Computed values

## amorphous In-Ga-Zn oxide (In:Ga:Zn = 2:1:3), nearest metal to an H on metal at an O vacancy holding one H (charge +1)
r2SCAN ΔSCF results
remark: not checked against measurements; a learned potential made the glass; without the cell's charged background, about 0.2 eV higher per unit of positive charge
average Ga 2p binding energy shift for 4 sites occupied by Ga, with respect to the Ga average in the defect-free film: 0.22 eV
minimum Ga 2p core-level binding-energy shift over 4 Ga sites (relative to the Ga mean in the defect-free film): 0.08 eV
Ga 2p BE shift vs. the defect-free film's Ga mean (highest of 4 sites occupied by Ga): 0.34 eV